DFT results

DFT-r2SCAN run on orthorhombic TaMn6Ir6 intermetallic (Cmmm, orthorhombic) finished: magnetic moment per atom = 0.00 μB per atom
r²SCAN+rVV10 run on Rb2SeS4 (C2/m) finished: magnetic moment per atom = 0.00 μB per atom
DFT-PBE run on hexagonal Gd4Pt5 intermetallic (P-62m, hexagonal) finished: magnetic moment per atom = 0.00 μB per atom
DFT-r2SCAN run on LiCo2AsO6 (C2/m) finished: magnetic moment per atom = 0.00 μB per atom